Q: What does r2SCAN give for the 180° domain wall on (010) in polar orthorhombic (Pca21) HfO2 (with the tetragonal pattern kept and the polar layers shifted by half a cell, strained across the polar axis by 0% along a and -1.5% along b) (remark: not checked against measurements)?
A: The domain wall formation energy per unit area is 418.6 mJ/m², the energy barrier for collective wall migration by one step (O remains in its cation tetrahedron) is 58.4 mJ/m² and the polarization change across the domain wall, O staying in its cation tetrahedron is 109.1 μC cm⁻².

Q: What does PBEsol give for the 180° domain wall on (010) in polar orthorhombic (Pca21) ZrO2 (with the tetragonal pattern kept and the polar layers in register, strained across the polar axis by -3% along a and 0% along b) (remark: not checked against measurements; the wall didn't survive in r2SCAN+rVV10; the cell's two walls differ)?
A: The domain wall formation energy per unit area is 217.7 mJ/m².